Calculated properties

Q: What does GGA-PBEsol give for Ga substituting for Hg (next to 4 Te) in ordered HgSe0.2Te0.8 (space group #82) (1 in 15)?
A: The substitution energy is 0.10 eV.

Q: What does GGA-PBEsol give for Bi substituting for Ge in Ni9Ge2As (space group #123) (1 in 8)?
A: The substitution energy is 2.31 eV.

Task: estimate the r²SCAN+D3(BJ)-ATM result for P substituting for N (site 1 of 2) in CaSiN2 (space group Pna21) (1 in 16).
Answer: substitution energy 2.53 eV

Q: What does HSE give for Ge substituting for V in HfV2O7 (space group Pa-3) (1 in 8)?
A: The substitution energy is 5.75 eV.